DFT results

We ran HSE06 on r²SCAN geometries on a Ga atom (bonded to 4 O; 2.60 Å from the defect) at an O vacancy holding two H (charge 0; as two H on metals; the missing O was bonded to 3 Ga; nearest metals Ga at 1.9 Å, Ga at 2.2 Å, Ga at 2.6 Å, Ga at 2.7 Å and Ga at 2.9 Å) in amorphous Ga2O3 (a-Ga2O3) (remark: such values missed their lab check; a learned potential made the glass; the sign means little, as η is near 1) and found that its ⁷¹Ga quadrupolar coupling constant C_Q is 32.1 MHz.

We ran LAK on r²SCAN geometries on a Ga atom (bonded to 4 O; 3.14 Å from the defect) at an O vacancy with one H 2.8 Å away (charge -1; as H on metal; the missing O was bonded to 2 In, 1 Ga and 1 Zn; the metals nearest to the vacant site are In at 1.5 Å, In at 2.1 Å, Zn at 2.2 Å, Ga at 2.2 Å and Ga at 3.4 Å) in amorphous 3:1:2 indium-gallium-zinc oxide (remark: such values missed their lab check; a learned potential made the glass; metals trap two of the electrons, and in HSE06 such forms are almost never as stable as charge +1) and found that its ⁷¹Ga quadrupolar coupling constant C_Q is -15.3 MHz.

We ran HSE06 on r²SCAN geometries on a Ga atom (with a share of the trapped electrons; neighbours O at 1.91, 1.92 and 1.95 Å; nearest metal Zn at 2.41 Å; 1.73 Å from the defect) at an O vacancy holding one H (charge -1; as H on metal; the missing O was bonded to 2 Ga and 1 Zn; nearest metals Zn at 1.6 Å, Ga at 1.7 Å, Ga at 1.9 Å, Ga at 3.2 Å and Ga at 3.2 Å) in amorphous 1:4:1 indium-gallium-zinc oxide (remark: such values missed their lab check; a learned potential made the glass; metals trap two of the electrons, and in HSE06 such forms are almost never as stable as charge +1) and found that its ⁷¹Ga quadrupolar coupling constant C_Q is -26.7 MHz and its quadrupole asymmetry parameter η is 0.41.

We ran r²SCAN with semicore states on a Ga atom (bonded to 4 O at 1.84 to 1.95 Å) in amorphous In-Ga mixed oxide with a molar In-to-Ga ratio of 1:1 (quenched sample no. 7, free of defects) (remark: such values missed their lab check; a learned potential made the glass) and found that its ⁷¹Ga quadrupolar coupling constant C_Q is 18.4 MHz.

We ran LAK on r²SCAN geometries on a Ga atom (bonded to 5 O at 1.87 to 2.15 Å) in amorphous Ga-Zn oxide (Ga:Zn = 1:2) (defect-free, quenched sample 5) (remark: such values missed their lab check; a learned potential made the glass) and found that its ⁷¹Ga quadrupolar coupling constant C_Q is 15.9 MHz.

We ran r2SCAN meta-GGA on a Ga atom (bonded to 4 O; 3.42 Å from the defect) at an O vacancy (charge +2; the missing O was bonded to 2 Ga and 1 Zn; nearest metals Ga at 2.3 Å, Zn at 2.3 Å, Ga at 2.4 Å, Ga at 3.1 Å and Ga at 3.4 Å) in amorphous Ga-Zn mixed oxide with a molar Ga-to-Zn ratio of 2:1 (remark: such values missed their lab check; a learned potential made the glass) and found that its ⁷¹Ga quadrupolar coupling constant C_Q is 17.4 MHz and its quadrupole asymmetry parameter η is 0.26.

When a Ga atom (bonded to 5 O; 3.03 Å from the defect) at interstitial H (charge +1; as a hydroxyl; nearest metals Ga at 2.6 Å, In at 2.7 Å, In at 2.7 Å, Ga at 3.0 Å and Zn at 3.4 Å) in amorphous InGaZnO4 (a-InGaZnO4) is calculated with r2SCAN meta-GGA (remark: such values missed their lab check; a learned potential made the glass; includes a lasting rearrangement of the glass; the sign means little, as η is near 1), the ⁷¹Ga quadrupolar coupling constant C_Q is 13.9 MHz and the quadrupole asymmetry parameter η is 0.90.

We ran r2SCAN meta-GGA on a Ga atom (bonded to 5 O; to 4 O without the defect; 2.54 Å from the defect) at interstitial H (charge -1; as a hydroxyl; nearest metals Ga at 2.5 Å, In at 2.6 Å, In at 2.7 Å, In at 3.0 Å and In at 3.2 Å) in amorphous In-Ga-Zn oxide (In:Ga:Zn = 2:3:1) (remark: such values missed their lab check; a learned potential made the glass; it may ionize in a larger cell; metals trap two of the electrons, and in HSE06 such forms are almost never as stable as charge +1) and found that its ⁷¹Ga quadrupolar coupling constant C_Q is 23.9 MHz and its quadrupole asymmetry parameter η is 0.49.

We ran HSE06 on r²SCAN geometries on a Ga atom (bonded to 5 O; 3.80 Å from the defect) at interstitial H (charge +1; as a hydroxyl; nearest metals Ga at 2.5 Å, In at 2.9 Å, In at 2.9 Å, Ga at 3.0 Å and Ga at 3.2 Å) in amorphous In-Ga mixed oxide with a molar In-to-Ga ratio of 1:2 (remark: such values missed their lab check; a learned potential made the glass; the structure isn't a minimum in HSE06) and found that its ⁷¹Ga quadrupolar coupling constant C_Q is 12.0 MHz.

We ran LAK on r²SCAN geometries on a Ga atom (bonded to 5 O at 1.81 to 2.20 Å) in amorphous In-Ga mixed oxide with a molar In-to-Ga ratio of 1:5 (quenched sample no. 5, free of defects) (remark: such values missed their lab check; a learned potential made the glass; the sign means little, as η is near 1) and found that its ⁷¹Ga quadrupolar coupling constant C_Q is -23.4 MHz.

When a Ga atom (bonded to 5 O; 3.62 Å from the defect) at an O vacancy (charge 0; the missing O was bonded to 1 In and 2 Zn; nearest metals Zn at 1.2 Å, In at 1.8 Å, Zn at 2.5 Å, Zn at 3.3 Å and Zn at 3.3 Å) in amorphous 2:1:3 indium-gallium-zinc oxide is calculated with r2SCAN meta-GGA (remark: such values missed their lab check; a learned potential made the glass), the ⁷¹Ga quadrupolar coupling constant C_Q is 13.2 MHz and the quadrupole asymmetry parameter η is 0.46.

When a Ga atom (bonded to 4 O; 3.14 Å from the defect) at an O vacancy with one H 2.2 Å away (charge -1; as H on metal; the missing O was bonded to 2 Ga and 1 Zn; the metals nearest to the vacant site are Ga at 1.6 Å, Ga at 1.7 Å, Zn at 2.4 Å, Ga at 3.0 Å and Ga at 3.1 Å) in amorphous Ga-Zn mixed oxide with a molar Ga-to-Zn ratio of 5:1 is calculated with LAK on r²SCAN geometries (remark: such values missed their lab check; a learned potential made the glass; metals trap two of the electrons), the ⁷¹Ga quadrupolar coupling constant C_Q is -12.5 MHz.